Task: estimate the PBEsol result for Si: the Si(001) surface with 4 O added, structure 9a1e33.
Answer: energy relative to the initial configuration -0.85 eV